Simulation summary

crystal  system  method  remark  result
W at the Ir(111)/TiN(111) coincidence interface with Ti-terminated TiN  one solute per 1.02 nm² of interface, lattice-matched at 16:13 surface cells with a 13.9° twist, mismatch strain of 0.8% and 0.8% taken up by TiN  RPBE  the same calculation in r2SCAN missed its lab check; an idealized interface, with no sites tried inside the TiN; the conductor would break within itself first  Rice-Wang change in the work of separation per solute atom (negative if embrittling) (solute on the TiN fracture surface) 3.71 eV
hydrogen at the coincidence-lattice interface of molybdenum (110) with the titanium-terminated (111) face of TiN  one solute per 0.98 nm² of interface, lattice-matched at 14:13 surface cells with a 0.8° twist, mismatch strain of 0.2% and -2.7% taken up by TiN  RPBE  the same calculation in r2SCAN missed its lab check; an idealized interface, with no sites tried inside the TiN  Rice-Wang change in the work of separation per solute atom (negative if embrittling) (solute on the Mo fracture surface) -0.35 eV
sigma-9 (114)[1-10] symmetric tilt grain boundary in bcc Mo containing Ni  area per solute atom of 0.84 nm²  RPBE  only its sign in r2SCAN was checked against measurements  Rice-Wang change in the work of separation per solute atom (negative if embrittling) (solute left where the cleavage finds it) -0.12 eV
Zr at the Σ5 (210)[001] symmetric tilt grain boundary in fcc Cu  one solute atom per 0.86 nm²  PBEsol  only its sign in r2SCAN was checked against measurements  Rice-Wang change in the work of separation per solute atom (negative if embrittling) (solute at its most stable site on either fracture surface) 0.67 eV
sigma-9 (114)[1-10] symmetric tilt grain boundary in bcc W containing B  area per solute atom of 0.85 nm²  r2SCAN  only its sign was checked against measurements  Rice-Wang change in the work of separation per solute atom (negative if embrittling) (solute left where the cleavage finds it) 0.51 eV; change in the work of separation per area (solute left where the cleavage finds it) 0.10 J/m²
B substituting for Si at the coincidence interface of tetragonal WSi2(110) with Ti-terminated TiN(111)  one solute atom per 0.71 nm², matched at 4:9 surface cells, rotated by 0.2°, TiN strained by 1.2% and 0.4%  r2SCAN  this method missed its lab check; an idealized interface, with no sites tried inside the TiN; the conductor would break within itself first  Rice-Wang change in the work of separation per solute atom (negative if embrittling) (solute on the TiN fracture surface) 1.35 eV; change in the work of separation per area (solute on the TiN fracture surface) 0.31 J/m²
F at the coincidence interface of Cu(111) with Ta-terminated WC-type TaN(0001)  one solute atom per 0.66 nm², matched at 4:3 surface cells, rotated by 30°, TaN strained by -0.6% and -0.6%  RPBE  the same calculation in r2SCAN missed its lab check; an idealized interface, with no sites tried inside the TaN; the two sides sheared, so it depends on the coverage; the conductor would break within itself first  Rice-Wang change in the work of separation per solute atom (negative if embrittling) (solute on the TaN fracture surface) -3.34 eV
phosphorus atom in place of aluminum at the Σ5 [001](310) symmetric tilt grain boundary in L12 Al3Sc  area per solute atom of 1.06 nm²  PBEsol  not checked against measurements  Rice-Wang change in the work of separation per solute atom (negative if embrittling) (solute left where the cleavage finds it) 0.14 eV
H at the symmetric [1-100] tilt grain boundary with (11-24) boundary plane in hcp Ru  area per solute atom of 0.65 nm²  RPBE  only its sign in r2SCAN was checked against measurements  Rice-Wang change in the work of separation per solute atom (negative if embrittling) (solute at its most stable site on either fracture surface) -0.50 eV
P segregant at the N-terminated Rh(111)/WC-type TaN(0001) coincidence interface  one solute per 1.00 nm² of interface, lattice-matched at 16:13 surface cells with a 13.9° twist, mismatch strain of 1.5% and 1.5% taken up by TaN  RPBE  the same calculation in r2SCAN missed its lab check; an idealized interface, with no sites tried inside the TaN; the fracture surfaces are metastable  Rice-Wang change in the work of separation per solute atom (negative if embrittling) (solute on the TaN fracture surface) 0.49 eV
thorium segregated at the Ir(111)∥N-terminated wz-AlN(000-1) coincidence interface  one solute per 0.77 nm² of interface, lattice-matched at 4:3 surface cells with a 30° twist, mismatch strain of 1% and 1% taken up by AlN  RPBE  the same calculation in r2SCAN missed its lab check; an idealized interface, with no sites tried inside the AlN; includes a transfer of charge that parted faces wouldn't have  Rice-Wang change in the work of separation per solute atom (negative if embrittling) (solute on the AlN fracture surface) -3.31 eV
Σ5 (310)[001] symmetric tilt coincidence-site-lattice boundary in CsCl-type NiAl with Mo occupying the Al site  area per solute atom of 0.78 nm²  PBEsol  not checked against measurements  Rice-Wang change in the work of separation per solute atom (negative if embrittling) (solute left where the cleavage finds it) 0.34 eV
Co at the metal/ceramic-type coincidence boundary joining Ir(111) to the Si-terminated (111) face of 3C-SiC  one solute per 0.77 nm² of interface, lattice-matched at 4:3 surface cells with a 30° twist, mismatch strain of 1.9% and 1.9% taken up by SiC  RPBE  the same calculation in r2SCAN missed its lab check; an idealized interface, with no sites tried inside the SiC; the conductor would break within itself first; includes a transfer of charge that parted faces wouldn't have  Rice-Wang change in the work of separation per solute atom (negative if embrittling) (solute on the SiC fracture surface) 0.28 eV
interstitial C at the metastable form of the coincidence interface of Al-terminated θ-CuAl2(001) with Ta-terminated WC-type TaN(0001)  one solute atom per 1.08 nm², matched at 3:15 surface cells, rotated by 15°, TaN strained by 0.1% and -3.7%  PBEsol  the same calculation in r2SCAN missed its lab check; an idealized interface, with no sites tried inside the TaN; the clean interface may be only metastable; the conductor would break within itself first; the fracture surfaces are metastable  Rice-Wang change in the work of separation per solute atom (negative if embrittling) (solute on the CuAl2 fracture surface) -0.43 eV
S substituting for Si at the coincidence interface of tetragonal MoSi2(110) with Si-terminated 3C-SiC(111)  one solute per 0.71 nm² of interface, lattice-matched at 4:9 surface cells with a 0.1° twist, mismatch strain of -2% and -2.3% taken up by SiC  r2SCAN  this method missed its lab check; an idealized interface, with no sites tried inside the SiC; includes a transfer of charge that parted faces wouldn't have  Rice-Wang change in the work of separation per solute atom (negative if embrittling) (solute on the SiC fracture surface) -1.17 eV; change in the work of separation per area (solute on the SiC fracture surface) -0.26 J/m²
Cl-segregated Rh(111)/Ti(0001) coincidence interface  A = 1.00 nm² per solute, coincidence lattice of 16:13 surface meshes, azimuthal rotation 13.9°, Ti strained by 1.6% and 1.6%  r2SCAN  this method missed its lab check; an idealized interface, with no sites tried inside the Ti; a lower, rearranged form isn't counted; the conductor would break within itself first  Rice-Wang change in the work of separation per solute atom (negative if embrittling) (solute on the Ti fracture surface) -5.71 eV; change in the work of separation per area (solute on the Ti fracture surface) -0.91 J/m²
P substituting for Si at the (131) twin boundary in C54 TiSi2  one solute atom per 0.73 nm², with a the shortest axis and c the longest  RPBE  not checked against measurements  Rice-Wang change in the work of separation per solute atom (negative if embrittling) (solute at its most stable site on either fracture surface) -0.38 eV
B at the Cu(111)/TiN(111) coincidence interface with N-terminated TiN  one solute per 0.66 nm² of interface, lattice-matched at 4:3 surface cells with a 30° twist, mismatch strain of -2.4% and -2.4% taken up by TiN  r2SCAN  this method missed its lab check; an idealized interface, with no sites tried inside the TiN  Rice-Wang change in the work of separation per solute atom (negative if embrittling) (solute on the TiN fracture surface) -2.10 eV; change in the work of separation per area (solute on the TiN fracture surface) -0.51 J/m²
Rh (fcc) sigma-3 (111)[1-10] symmetric tilt grain boundary containing N  area per solute atom of 0.75 nm²  PBEsol  only its sign in r2SCAN was checked against measurements  Rice-Wang change in the work of separation per solute atom (negative if embrittling) (solute at its most stable site on either fracture surface) -2.21 eV
Si at the Σ9 (221)[1-10] symmetric tilt grain boundary in fcc Ir  one solute atom per 0.89 nm²  PBEsol  only its sign in r2SCAN was checked against measurements  Rice-Wang change in the work of separation per solute atom (negative if embrittling) (solute at its most stable site on either fracture surface) -1.08 eV
boron interstitial solute in the (101)[010] symmetric tilt grain boundary of the θ-CuAl2 phase  area per solute atom of 0.92 nm²  PBEsol  not checked against measurements; a lower structure of the clean boundary exists  Rice-Wang change in the work of separation per solute atom (negative if embrittling) (solute at its most stable site on either fracture surface) 0.03 eV